First-principles data

Calculations on Pb substituting for In in InGaZnO4 in R3m (1 in 4) with optPBE-vdW (remark: doubtful: it includes the strain energy of another functional's geometry) yield an energy of substitution of 2.16 eV.
Calculations on a (101)-oriented film of Ga2ZrSc2 (ca. 12 Å thick, in the ordered crystal's own setting, outermost Ga sites occupied by Al) with HISS yield a density of states within about 0.2 eV of the Fermi energy of 0.669 states/eV per atom.
Calculations on an AuTaHf(100) slab in P4/nmm, No. 129 (10.3 Å thin film) with optB88-vdW (remark: doubtful: it includes the strain energy of another functional's geometry) yield a surface energy of 2.30 J m⁻².
Calculations on Bi2SnHg in R-3m, No. 166 with GGA-PBEsol yield a calculated VBM–CBM gap of 0.00 eV.
Calculations on a SrBaO2(11-20) slab in P-6m2, No. 187 (7.3 Å thin film) with HSE yield a calculated smallest valence-to-conduction band gap at the same k-point of 1.748 eV.
Calculations on Rb4TeSSe4 in Cm with GGA-PBEsol yield an electron effective mass of 0.51 m_0.
With r²SCAN, we obtain for neutral Zn on the Ag site (Zn_Ag) (14-fold site) in Zn4Ag3Rh in P4/mmm, No. 123 (calculated in a cell of 32 atoms) a density of states within about 0.4 eV of the Fermi energy of 0.251 states/eV per atom.
Calculations on a NiBa2B2O6(100) slab in C2/m, No. 12 (12.3 Å thin film) with r²SCAN yield a CBM depth below vacuum of 2.00 eV.